DFT results

We ran RPBE on a neutral Zr vacancy defect (Vac_Zr) (site 1 of 2) in Zr₂GeSiO₈ (space group I-4) (vs. pure elements, 24 atoms/cell) (remark: doubtful: it includes the strain energy of another functional's geometry) and found that its defect formation energy is 15.93 eV.